Within r2SCAN, interstitial manganese (Mn_i) diffusion in zincblende AlAs in F-43m (path: the lowest for long-range travel, charge +2) (remark: not checked against measurements) is found to have an energy barrier to migration with the cell volume changed hydrostatically by -1.5% of 0.934 eV, an energy barrier to migration with the cell volume changed hydrostatically by +1.5% of 0.880 eV, a minimum hopping barrier among orientations at ε_biaxial = -2% in the (001) plane of 0.938 eV, a minimum hopping barrier among orientations at ε_biaxial = +2% in the (001) plane of 0.863 eV, a migration energy at -1% strain under uniaxial stress along [110], most favorable orientation of 0.906 eV and a migration energy at +1% strain under uniaxial stress along [110], most favorable orientation of 0.889 eV.
Zr migration by the interstitial mechanism in 3C-SiC in F-43m (path: the lowest for long-range travel, charge +2) was studied in r2SCAN (remark: a change of spin could lower the barrier; a rival form or path lies close; a doubtful electronic state; not checked against measurements), where its energy barrier to migration with the cell volume changed hydrostatically by -1.5% equals 1.752 eV, its energy barrier to migration with the cell volume changed hydrostatically by +1.5% equals 1.631 eV, its minimum hopping barrier among orientations at ε_biaxial = -2% in the (001) plane equals 1.854 eV, its minimum hopping barrier among orientations at ε_biaxial = +2% in the (001) plane equals 1.737 eV, its migration energy at -1% strain under uniaxial stress along [110], most favorable orientation equals 1.677 eV and its migration energy at +1% strain under uniaxial stress along [110], most favorable orientation equals 1.695 eV.